First-principles data

When NiCuAl2Si2 (P-4m2) (pair: Cu Ni) is calculated with a learned potential, in random cells that it relaxed and DFT didn't, the ordering energy by a learned potential is 2 meV per atom.